According to PBE+D3(BJ), Nb2SSe2Te (space group P3m1) has a density of electronic states g(E) within roughly 0.2 eV on either side of the Fermi level of 0.962 states/eV per atom.

At the WC level, Ni2InSb (space group P2_1) (under an applied pressure of 12 GPa) shows a density of electronic states g(E) within roughly 0.2 eV on either side of the Fermi level of 0.407 states/eV per atom.

According to r2SCAN, Cu3Au-type Ni3Pt has a density of electronic states g(E) within roughly 0.2 eV on either side of the Fermi level of 1.248 states/eV per atom, a spin polarization near the Fermi level of -76.81 %, a VRH shear modulus G of 90.52 GPa, an E_Hill of 239.7 GPa, a C11 of 324.6 GPa and a C12 of 177.8 GPa.

At the PBE level, La2CrO4 (space group I4/mmm) shows a density of electronic states g(E) within roughly 0.2 eV on either side of the Fermi level of 0.395 states/eV per atom and a maximum local spin moment of 2.296 Bohr magnetons.

At the optB88-vdW level, Ge3Sn (space group P2_1/m) shows a density of electronic states g(E) within roughly 0.2 eV on either side of the Fermi level of 0.133 states/eV per atom.

At the PBE level, LiRh3 (space group Imm2) (+0.8% biaxial strain in the (100) plane) shows a density of electronic states g(E) within roughly 0.2 eV on either side of the Fermi level of 0.912 states/eV per atom, a ⟨v_F⟩ of 3.995 10⁵ m/s, a ΔE vs. the undeformed cell of 1.776 meV/atom and a mean in-plane stress σ_∥ (positive = tensile) of 2.755 GPa.

At the AM05 level, TiMnGa2 (space group Cmmm) shows a density of electronic states g(E) within roughly 0.2 eV on either side of the Fermi level of 0.659 states/eV per atom, a spin polarization near the Fermi level of 4.41 % and a maximum local spin moment of 2.405 Bohr magnetons.

According to LDA (VWN), SnPt2Se6 (space group P-3m1) ((0001) plane strained biaxially by +3%) has a density of electronic states g(E) within roughly 0.2 eV on either side of the Fermi level of 0.176 states/eV per atom.

According to AM05, NbMo3 (space group R-3m) has a density of electronic states g(E) within roughly 0.2 eV on either side of the Fermi level of 0.484 states/eV per atom and a ⟨v_F⟩ of 7.486 10⁵ m/s.

According to PBEsol, AgZn (space group P4/mmm) (Cmmm starting structure) has a density of electronic states g(E) within roughly 0.2 eV on either side of the Fermi level of 0.242 states/eV per atom and a total energy with respect to the P4/mmm structure of 0.04 meV/atom.

At the PBE level, hexagonal nickel sulphide (uniaxially strained by +0.75% along [1-100]) shows a density of electronic states g(E) within roughly 0.2 eV on either side of the Fermi level of 0.664 states/eV per atom, a ⟨v_F⟩ of 3.314 10⁵ m/s, a ΔE vs. the undeformed cell of 0.111 meV/atom and a uniaxial stress (tension positive) of 0.477 GPa.

At the PBE level, Ir2Cu (space group I4/mmm) shows a density of electronic states g(E) within roughly 0.2 eV on either side of the Fermi level of 1.009 states/eV per atom and a ⟨v_F⟩ of 3.557 10⁵ m/s.

According to r2SCAN, Ca2In3As3 (space group P4mm) (uniaxially strained by -1% along [110]) has a density of electronic states g(E) within roughly 0.2 eV on either side of the Fermi level of 0.257 states/eV per atom.

According to LDA, delafossite PdCoO2 (space group R-3m) (+2% biaxial strain in the (0001) plane) (remark: doubtful) has a density of electronic states g(E) within roughly 0.2 eV on either side of the Fermi level of 0.184 states/eV per atom and a ⟨v_F⟩ of 4.605 10⁵ m/s.

According to r2SCAN+rVV10, WMoP2Br2 (space group P-6m2) (under an applied pressure of 2 GPa) has a density of electronic states g(E) within roughly 0.2 eV on either side of the Fermi level of 0.941 states/eV per atom.

According to r2SCAN, TaNb4C5 (space group C2/m) (in the unit cell of TaNb4N5) has a density of electronic states g(E) within roughly 0.2 eV on either side of the Fermi level of 0.325 states/eV per atom.

According to PBE, zinc-blende niobium(III) nitride has a density of electronic states g(E) within roughly 0.2 eV on either side of the Fermi level of 0.684 states/eV per atom.

At the SCAN level, Nb2VRu3Si3 (space group Amm2) shows a density of electronic states g(E) within roughly 0.2 eV on either side of the Fermi level of 0.773 states/eV per atom.

At the PBE+U level, FeNi2TeO6 (space group R3) (+2% biaxial strain in the (0001) plane) (remark: not the ground state; doubtful) shows a density of electronic states g(E) within roughly 0.2 eV on either side of the Fermi level of 0.117 states/eV per atom, a spin polarization near the Fermi level of -56.69 % and a maximum local spin moment of 4.108 Bohr magnetons.

According to PBEsol, CoMn (space group Pm-3m) has a density of electronic states g(E) within roughly 0.2 eV on either side of the Fermi level of 0.909 states/eV per atom, a ⟨v_F⟩ of 2.959 10⁵ m/s, a spin polarization near the Fermi level of 80.34 % and a maximum local spin moment of 2.733 Bohr magnetons.

At the LAK level, C11b Cr2Al (space group I4/mmm) shows a density of electronic states g(E) within roughly 0.2 eV on either side of the Fermi level of 0.720 states/eV per atom and a ⟨v_F⟩ of 3.268 10⁵ m/s.

At the PBEsol level, V3PdCu3Mg (space group P4mm) shows a density of electronic states g(E) within roughly 0.2 eV on either side of the Fermi level of 0.600 states/eV per atom.

At the r2SCAN level, Cd2AsCl (space group R-3m) shows a density of electronic states g(E) within roughly 0.2 eV on either side of the Fermi level of 0.178 states/eV per atom and a ⟨v_F⟩ of 5.154 10⁵ m/s.

At the WC level, corundum-type dititanium trioxide (space group R-3c) ((0001) plane strained biaxially by +1%) (remark: doubtful) shows a density of electronic states g(E) within roughly 0.2 eV on either side of the Fermi level of 0.378 states/eV per atom.